{"formula": "TiSi2", "sg": "Cmcm", "case": "Pd migration by the vacancy mechanism, on Si's site, paired with a vacancy of Si, axes a < c < b", "xc": "optB86b-vdW on r²SCAN geometries", "remark": "not checked against measurements; activation energies built on it missed their lab check", "migration barrier within the (010) plane [eV]": 1.04, "upper bound on the 3D migration barrier [eV]": 2.36, "highest saddle-point energy for solute jumps, relative to the most stable solute–vacancy pair [eV]": 1.04}
{"formula": "diffusion of the pair of substitutional Cu and a vacancy on Ru sites along the Σ9 (221)[1-10] symmetric tilt grain boundary in CsCl-type RuAl", "xc": "RPBE", "remark": "not checked against measurements", "migration energy barrier in the [11̄0] direction [eV]": 1.70, "migration energy barrier in the [114̄] direction [eV]": 2.76, "excess migration barrier over bulk for the easiest direction [eV]": -0.41, "migration barrier in the easiest direction minus the bulk's, plus the segregation energy [eV]": -1.16}
{"formula": "diffusion of the pair of substitutional Nb and a vacancy on Al sites along the Σ5 (210)[001] symmetric tilt grain boundary in L12 Al3Sc", "xc": "RPBE", "remark": "not checked against measurements", "migration energy barrier in the [001] direction [eV]": 0.84, "migration energy barrier in the [12̄0] direction [eV]": 1.37, "excess migration barrier over bulk for the easiest direction [eV]": -0.50, "migration barrier in the easiest direction minus the bulk's, plus the segregation energy [eV]": -1.61}
{"formula": "diffusion of the Cu self-interstitial along the coincidence interface of Al-terminated θ-CuAl2(001) with Ta-terminated WC-type TaN(0001)", "case": "matched at 3:15 surface cells, rotated by 15°, TaN strained by 0.1% and -3.7%", "xc": "RPBE", "remark": "the same calculation in r2SCAN missed its lab check; an idealized interface; a path might leave an antisite behind; may depend on the cell's width", "migration energy barrier in the [010] direction [eV]": 0.84, "migration energy barrier in the [1̄00] direction [eV]": 0.84, "excess migration barrier over bulk for the easiest direction [eV]": 0.24, "migration barrier in the easiest direction minus the bulk's, plus the segregation energy [eV]": -1.08}
{"formula": "Mo₂C", "sg": "#60", "case": "vacancy-assisted gold migration, on the Mo site, paired with a V_Mo, axes a < c < b", "xc": "r2SCAN", "remark": "not checked against measurements; activation energies built on it missed their lab check", "diffusion barrier along [001] [eV]": 2.90, "upper bound on the 3D migration barrier [eV]": 3.04, "highest saddle-point energy for solute jumps, relative to the most stable solute–vacancy pair [eV]": 2.49}
{"formula": "Ta₂C", "sg": "#164", "case": "Pdᵢ diffusion", "xc": "optB86b-vdW on r²SCAN geometries", "remark": "not checked against measurements", "migration barrier within the (001) plane [eV]": 3.57, "upper bound on the 3D migration barrier [eV]": 3.71, "formation energy of the highest transition state for Pd migration, referenced to bulk Pd [eV]": 9.01}
{"formula": "single Si adatom on the Pd-terminated surface of the Fe₂P-type Pd₂Si(112̄0) slab", "case": "most stable termination, unreconstructed", "xc": "r2SCAN", "remark": "this method missed its lab check on pure metals' adatoms; a lower path may exist; no saddle was resolved above the path's highest minimum; the saddle point is unconfirmed; this ideal face wouldn't be stable in equilibrium; the crystal distorts easily, so it may depend on the cell", "activation energy for migration along [001] [eV]": 0.93, "activation energy for diffusion along [001] (formation + migration), stoichiometric crystal at 300 °C [eV]": 1.16, "migration barrier along [001] relative to the lowest metastable state on the path [eV]": 0.41, "E_m⊥, migration barrier perpendicular to the [001] direction [eV]": 0.96, "diffusion activation energy Q = E_f + E_m across [001], stoichiometric crystal at 300 °C [eV]": 1.19}
{"formula": "diffusion of the pair of substitutional Sb and a vacancy on Si sites along the (103)[010] symmetric tilt grain boundary in C11b WSi2", "xc": "PBEsol", "remark": "not checked against measurements", "migration energy barrier in the [010] direction [eV]": 1.64, "migration energy barrier in the [3̄01] direction [eV]": 2.39, "excess migration barrier over bulk for the easiest direction [eV]": 0.58, "migration barrier in the easiest direction minus the bulk's, plus the segregation energy [eV]": -0.49}